Calculated properties

[r²SCAN] amorphous GaZnO_x (Ga/Zn = 1/2), Zn atom (with a share of the trapped electrons; neighbours O at 2.02, 2.03 and 2.16 Å; nearest metal Zn at 2.34 Å; 2.7 Å from the defect) at interstitial H (charge -1; as a hydroxyl; nearest metals Zn at 2.4 Å, Zn at 2.4 Å, Zn at 2.4 Å, Zn at 2.7 Å and Ga at 2.9 Å) (remark: such values missed their lab check; a learned potential made the glass; it may ionize in a larger cell; metals trap two of the electrons, and in HSE06 such forms are almost never as stable as charge +1; includes a lasting rearrangement of the glass): QCC C_Q for Zn-67 = -20.6 MHz, asymmetry η_Q of the quadrupole coupling tensor = 0.70